[HSE06] orthorhombic RhSbSe [No. 29]: calculated Eg = 1.17 eV
[HSE06] orthorhombic Li3BeZn2As3 [No. 44]: calculated Eg = 1.54 eV
[HSE06] orthorhombic hafnium oxide [No. 62]: calculated Eg = 5.48 eV [measured: HfO2 (phase not stated): band gap = 5.6 eV (approximate, gate dielectric)]
[r²SCAN] TiVRuGa [F-43m]: calculated Eg = 0.00 eV